marcasite-type OsP₂ in Pnnm, temperature: 300; GGA-PBEsol; phonon thermal conductivity κph in the best heat-conducting direction at 300 K (Boltzmann transport, PBEsol functional) 46.65 W/m·K; lowest directional lattice thermal conductivity at 300 K (PBEsol) 41.90 W/m·K; κL,max/κL,min (PBEsol, 300 K) 1.1; directionally averaged isotopically pure lattice thermal conductivity κ_lat at 300 K from the Boltzmann transport equation with the PBEsol functional 44.81 W/m·K; phonon ⟨Γ/ω⟩ at 300 K (PBEsol, BTE) 0.5 %; κC/(κP + κC) at T = 300 K (PBEsol phonon BTE) 0.0 %